Calculated properties

crystal, symmetry, case, method, remark, ⁹¹Zr quadrupole coupling constant CQ [MHz], asymmetry of the EFG tensor
monoclinic zirconia, "P21/c, no. 14", "Cl_{O}, charge 0, spin 1/2, on the O site with 3 Zr at a mean 2.09 Å, about C1 symmetry, nucleus: Zr with 7 O at 2.06 to 2.30 Å, 3.3 Å from the atom with the most spin", hybrid DFT (HSE06), not checked against measurements, -20.8, 0.41